First-principles data

detailed balance with unit sticking on rev-vdW-DF2 gives AlF on Mo(321) (remark: this method missed its lab check on binding energies) a log10 k_des (s⁻¹) at 200 °C of -16.3, a log10 k_des (s⁻¹) at 300 °C of -10.7 and a log10 k_des (s⁻¹) at 400 °C of -6.9.